DFT results

formula, space group, functional, calculated band gap [eV]
Mg₃BN₃ (magnesium boron nitride), P4/mmm, MN12-SX, 1.35